monoclinic BiGaZrO5 in Cc by r2SCAN+rVV10 => E_form -2.49 eV per atom
orthorhombic Hf4PtAu2Si (111) in Amm2 by DFT (r2SCAN) => surface energy γ 1.74 J/m²
TiCrB3 in Cmcm by DFT (r2SCAN) => E_form -0.79 eV per atom
monoclinic Li2Y2FeS5 in P21/m by DFT (r2SCAN) => volume 20.4 Å^3/atom
CuMgAuO2 in P21/c by DFT (r2SCAN) => calculated energy band gap 0.00 eV
trigonal Ni3AlSn in P-3m1 by DFT (r2SCAN) => density 7.87 g/cm^3, decomposition energy (negative if stable) 44 meV/atom, crystal binding energy relative to isolated atoms 4.52 eV per atom, D(EF) 0.48 per eV per atom
NiTi2Te5 in P21/m by r2SCAN+rVV10 => E_form -0.65 eV per atom
orthorhombic VPS3 (vanadium phosphorus trisulfide) in Pnnm by r2SCAN+rVV10 => largest atomic magnetic moment 2.18 μB, magnetization 0.00 T, magnetic energy difference ΔE = E_other − EFM (lowest-energy other order) -124 meV per magnetic atom
tetragonal CdSb2 in I41/amd by HSE06 with spin-orbit coupling => calculated energy band gap 0.00 eV
monoclinic ZrTi2N4 in C2/m by DFT (r2SCAN) => E_form -1.69 eV per atom
Y2Mn3S3Cl6 in R-3c by DFT (r2SCAN) => calculated energy band gap 1.72 eV
monoclinic LiBa2LaBe2(CO3)6 in C2 by DFT (r2SCAN) => volume 12.1 Å^3/atom
tetragonal CuN3 (copper(I) azide) in I41/amd, (112)-oriented surface by r2SCAN+rVV10 (remark: perhaps lowered by a distortion) => surface energy γ 0.30 J/m²
monoclinic RbCeHgO3 in C2/m by DFT (r2SCAN) => calculated smallest direct gap 0.45 eV
trigonal Ti5FeSb6 (01-13) in P-3m1 by DFT (r2SCAN) => workfunction 4.04 eV
orthorhombic TbInZrS5 in Pnma by r2SCAN+rVV10 => volume 24.1 Å^3/atom
monoclinic AgInS2 (silver indium sulfide) in Cm by DFT (r2SCAN) => E_form -0.53 eV per atom
orthorhombic Mg2SiO4 (magnesium orthosilicate) in Pmma by DFT (r2SCAN) => net spin moment 0.00 μB per atom
triclinic Bi2IrSe5 in P-1 by r2SCAN+rVV10 => net spin moment 0.00 μB per atom
tetragonal Ti4VNi2Cu in P4/mmm by DFT (r2SCAN) => net spin moment 0.00 μB per atom
trigonal SrMg2Sb2 in P-3m1 by DFT (r2SCAN) => net spin moment 0.00 μB per atom
rhombohedral BaAg4O3 in R-3m by DFT (r2SCAN) => density 7.97 g/cm^3, decomposition energy (negative if stable) 205 meV/atom, crystal binding energy relative to isolated atoms 3.43 eV per atom, D(EF) 0.31 per eV per atom
monoclinic NiGaF5 in C2 by r2SCAN+U => volume 11.2 Å^3/atom
monoclinic Sr6ZrTi3Tc2O18 in C2/m by r2SCAN+U => stabilisation energy of spiral magnetic order with respect to the lowest-energy collinear order 2.1 meV per magnetic atom, spin-spiral twist rate q 160 ° per nm, spin-spiral period length 2π/q 23 angstrom, angular deviation δθ from collinearity for the nearest twisted spin pair in the magnetic spiral 89 °